When orthorhombic B8CaMg (space group Pmn21, orthorhombic) is calculated with WC (remark: doubtful: it includes the strain energy of another functional's geometry), the energy of mixing from MgB4 and CaB4 in the Pnma structure is 16.00 meV/atom.